Calculated properties

[r²SCAN] Ca₂Au₃In [Imm2]: states at the Fermi level = 0.53 per eV per atom
[r2SCAN+rVV10] RbMnP₂Se₇ [P1]: states at the Fermi level = 0.12 per eV per atom
[r²SCAN] MgZnAl₃ [P2₁/m]: states at the Fermi level = 0.38 per eV per atom
[r²SCAN] KCuCrSe₂S [P2₁/m]: states at the Fermi level = 0.28 per eV per atom
[r²SCAN] Ca₂AgZn₃ [Fmmm]: states at the Fermi level = 0.45 per eV per atom
[r²SCAN] ReGe₂ [C2/m]: states at the Fermi level = 0.38 per eV per atom
[r²SCAN] Zr₂NiSiP [P6₃/mmc]: states at the Fermi level = 0.50 per eV per atom
[r²SCAN] FeAl₄ [C2/c]: states at the Fermi level = 0.33 per eV per atom